| crystal | method | remark | result |
|---|---|---|---|
| Ga (100) (Cmce) deposited on Al$_{4}$C$_{3}$ (0001) (R$\bar{3}$m) | r²SCAN+rVV10 | this method failed a lab check: work of separation | interface separation energy 0.796 J m-2 |
| Cmcm Fe3Al2Si4(010) on Pnma LaYO3(001) | r²SCAN+rVV10 | this method failed a lab check: work of separation | interface separation energy 2.33 J m-2 |
| Ag$_{2}$ZnSnS$_{4}$ (110) (I$\bar{4}$2m) deposited on Cu$_{2}$CdSiS$_{4}$ (010) (Pmn2$_{1}$) | r²SCAN+rVV10 | - | interface separation energy 0.467 J m-2; closest atomic contact across the interface 2.27 Å; interface dipole 0.253 eV |
| LaPd$_{3}$ (111) (Pm$\bar{3}$m) deposited on Ag (111) (Fm$\bar{3}$m) | r²SCAN+rVV10 | - | interface separation energy 2.39 J m-2; closest atomic contact across the interface 2.84 Å; contact potential -0.914 eV |